Calculated properties

With r2SCAN+SOC, we obtain for Hf2Ge (space group I4/mcm) (-3% biaxial strain in the (001) plane) a volume of 18.4 Å³ per atom.
Calculations on cubic BiAu<sub>4</sub>In<sub>4</sub>Sb<sub>3</sub> (space group P-43m, #215) with MACE-MPA-0 (machine-learned potential) yield a lowest optical phonon at the zone centre (negative if imaginary) of 21.31 cm⁻¹.
With DFT (r2SCAN), we obtain for monoclinic Ta<sub>2</sub>LuLaO<sub>8</sub> (space group C2, #5) a static dielectric constant of 21.8.
Calculations on hexagonal PdTiAs (space group P-62m, #189) with MS-PBEl yield a volume of 15.6 Å³ per atom.
Calculations on D019 Mn<sub>3</sub>Ge with PET-OMat-S (machine-learned potential) (remark: without LO-TO splitting) yield a highest zone-center phonon frequency of 295 cm⁻¹.
Calculations on monoclinic La<sub>6</sub>As<sub>2</sub>Se<sub>3</sub>S (space group C2, #5) with PET-OMat-S (machine-learned potential) yield a formation energy of -1.91 eV per atom.
With hybrid DFT (HSE06), we obtain for Ge2SnTeS3 (space group Cm) an energy of mixing from Ge2SnTe4 and Ge2SnS4 in the C2/m structure of 19.56 meV/atom.
With DFT (PBEsol), we obtain for orthorhombic SrSiAsP (space group I2<sub>1</sub>2<sub>1</sub>2<sub>1</sub>, #24) (remark: doubtful) a mean electron effective mass of 0.39 electron masses.